Formula & Symmetry & Method & Remark & Result \\
\hline
Hf (0001) (P6$_3$/mmc)/NiSi (001) (Pnma) interface, fit 4 & - & r2SCAN+rVV10 & - & work of separation 4.61 J/m²; minimum interfacial distance 2.58 Å; work function of the film minus that of the substrate 0.0921 eV \\
BaSiO$_3$ (001) (P2$_1$2$_1$2$_1$)/MoSe$_2$ (0001) (P6$_3$/mmc) interface & - & r2SCAN+rVV10 with HSE06 band edges & - & valence band step from the substrate to the film -1.39 eV; conduction band step from the substrate to the film 3.67 eV \\
MoTe$_2$ (0001) (P6$_3$/mmc)/SrGeTeO$_6$ (11$\bar{2}$0) (P312) interface, fit 2 & - & r2SCAN+rVV10 with HSE06 band edges & - & valence band step from the substrate to the film 3.60 eV; conduction band step from the substrate to the film -0.438 eV \\
B$_6$As (10$\bar{1}$1) (R$\bar{3}$m)/CdZnTe$_2$ (100) (P$\bar{4}$m2) [zincblende (110)] interface, fit 2 & - & r2SCAN+rVV10 with HSE06 band edges & - & valence band step from the substrate to the film -0.705 eV; conduction band step from the substrate to the film 1.16 eV \\
La$_2$SiO$_5$ (010) (P2$_1$/c)/MoS$_2$ (0001) (R3m) interface & - & r2SCAN+rVV10 with HSE06 band edges & - & valence band step from the substrate to the film -1.33 eV; conduction band step from the substrate to the film 3.50 eV \\
SrFI/PtTeS bilayer & - & r2SCAN+rVV10 with HSE06 band edges & this method failed a lab check: barrier for holes & valence band step from the top layer to the bottom layer 0.774 eV \\
ZrMo$_2$ (111) (Fd$\bar{3}$m)/In$_4$Te$_3$ (010) (Pnnm) interface, fit 2 & - & r2SCAN+rVV10 with HSE06 band edges & this method failed a lab check: a barrier's change between two metals on one substrate & electron barrier height 0.145 eV; hole barrier height 0.322 eV \\
InTe (110) (Fm$\bar{3}$m)/Y$_2$O$_3$ (110) (Ia$\bar{3}$) interface & - & r2SCAN+rVV10 & - & minimum interfacial distance 2.17 Å; interfacial dipole shift 2.34 eV \\
tetragonal ZrCuGeSi(111) slab & P4/nmm, tetragonal & r²SCAN & - & WF 4.40 eV \\
MgBe$_2$N$_2$ (10$\bar{1}$1) (P$\bar{3}$m1)/AlF$_3$ (10$\bar{1}$4) (R$\bar{3}$c) interface & - & r2SCAN+rVV10 & - & work of separation 0.876 J/m²; minimum interfacial distance 1.57 Å; interfacial dipole shift -3.60 eV \\
W (110) deposited on HfN (001) (rock salt type) & - & r2SCAN+rVV10 & - & work of separation 3.93 J/m²; adhesion work (no more than twice the surface energy of the metal) 3.93 J/m²; wetting angle θ 89.8 degrees; interface spacing 2.34 Å \\
Al$_x$Ga$_{1-x}$As (x = 0.625)/Al$_x$Ga$_{1-x}$As (x = 0.25) heterojunction grown on GaAs(001) & - & HSE06 with spin–orbit coupling & - & conduction band step from the first layer to the second layer -0.115 eV; valence band step from the second layer to the first layer -0.217 eV; calculated band gap of the first layer 1.95 eV; calculated band gap of the second layer 1.62 eV \\